Computed values

We ran HSE06 on the point defect F_i in 4M-YSeF and found that its transition level above valence band (+1/-1) is 0.85 eV and its transition level below conduction band (+1/-1) is 2.20 eV. We ran r2SCAN on Sc4Sb3Se(110) surface (#65) (outermost layer half a layer of SbSe, subsurface 2 Sc) and found that its surface energy is 1.17 J/m2. We ran r²SCAN+rVV10 on BiInSe3 (Pnma) and found that its formation energy is -0.56 eV/atom. We ran HSE06 on Na2S2O7(001) surface (#2) (outermost layer O, subsurface 2 O, from the bulk band edges) and found that its ionization energy is 8.84 eV. We ran HSE06 on the (10-1) surface of Cs6GaSb3 (P21/m) (ending in Cs over 2 Cs, Sb, Cs and 2 Sb, from the bulk band edges) and found that its ionization energy is 1.99 eV. When the point defect B_Si in Ca4Al2Si2O11 (#5) is calculated with r²SCAN with HSE06 band edges, the transition level above valence band (+1/0) is 0.41 eV, the transition level below conduction band (+1/0) is 6.16 eV, the transition level above valence band (0/-1) is 1.08 eV and the transition level below conduction band (0/-1) is 5.48 eV. We ran r2SCAN on D019 YAl3(0001) surface (#194) (outermost layer YAl3, subsurface YAl3) and found that its surface energy is 1.40 J/m2. When N on Te's site in BaMgTe2 (Pnma) (site 4c at 0.13 0.25 0.75) is calculated with r²SCAN+rVV10 with HSE06 band edges, the transition level above valence band (0/-1) is 0.42 eV and the transition level below conduction band (0/-1) is 1.53 eV. We ran r2SCAN on a (011) slab of CaV3Sb4 (calcium vanadium antimonide) (#69) (outermost layer Sb, subsurface Sb) and found that its tensile surface stress averaged over directions is 0.4 N/m. We ran r2SCAN on a (10-12) slab of LuCuS2 (lutetium copper sulfide) (#156) (outermost layer S, subsurface Cu, from the bulk band edges) and found that its ionization energy is 4.87 eV. When the (Al_Zr–Cl_O) defect complex in monoclinic ZrO2 is calculated with HSE06, the net spin moment (charge 0) is 0 μB and the net spin moment (charge -1) is 1 μB. When the (110) surface of C15 ZrFe2 (Fd-3m) (ending in Fe over ZrFe) is calculated with r2SCAN, the work function is 4.00 eV. When the point defect H_i in stannite-type Cu2ZnGeS4 (in the growth that favours it most) is calculated with r²SCAN with HSE06 band edges, the formation energy with Fermi level at valence band top (charge +1) is 1.03 eV, the formation energy with Fermi level at valence band top (charge 0) is 2.56 eV and the formation energy with Fermi level at valence band top (charge -1) is 3.18 eV. We ran r²SCAN+rVV10 on a (100) slab of PrAs (praseodymium arsenide) (#225) (outermost layer PrAs, subsurface PrAs) and found that its surface energy is 0.83 J/m2. We ran r2SCAN on the (011) surface of NaTbP2S6 (P-1) (ending in S over Na, from the bulk band edges) (remark: 4f levels left out) and found that its electron affinity is 3.15 eV. When a random mixed crystal of Zn(VxAl1−x)2O4 (x = 0.375) (#141) is calculated with r²SCAN+U, the mean sizes of spin moments in atomic spheres (V) is 1.51 μB.